Q: What does r2SCAN+rVV10 give for tetragonal InGaP2 (100) [zincblende (110)] deposited on tetragonal Ga2AsP (100) [zincblende (110)] (remark: not checked against measurements)?
A: The VBO (InGaP2 relative to Ga2AsP) is -0.13 eV and the CBO (InGaP2 relative to Ga2AsP) is -0.14 eV.

Q: What does r2SCAN+rVV10 with HSE06 band edges give for Pnna SnWO4(010) on Pnma LaGaO3(110)?
A: The VBO (SnWO4 relative to LaGaO3) is 1.78 eV and the CBO (SnWO4 relative to LaGaO3) is -1.95 eV.